Calculated properties

HSE06, on the structure from r²SCAN, of the electrons alone, at long wavelengths run on ZnHfF6 (No. 148) finished: refractive index from the HSE06 hybrid functional = 1.454, HSE06 birefringence = 0.008
r²SCAN+rVV10 run on CsTlCl4 (No. 88) finished: average volume per atom = 35.1 Å³/atom